[r2SCAN meta-GGA] ordered MgIn0.75Al0.25 (space group P4/mmm): wavelength (dip in reflectance) = 670 nm, reflectance (dip in reflectance) = 72 %
[r2SCAN meta-GGA] Cr12Al17 (space group I-43m): largest spin moment within a sphere = 2.58 μB, mean spin splitting in the top 1 eV of filled states = 0.035 eV, mean spin splitting in the bottom 1 eV of empty states = 0.039 eV, best other order less best altermagnet = 0.4 meV per magnetic atom